Calculated properties

Within r2SCAN meta-GGA, N on O's site in amorphous InGaZnO4 (charge 0, with N bonded to Zn at 1.92 Å, Ga at 1.94 Å, Zn at 1.98 Å, Zn at 1.99 Å) (remark: a learned potential made the glass) is found to have a Bader charge on that N atom of -1.31 e.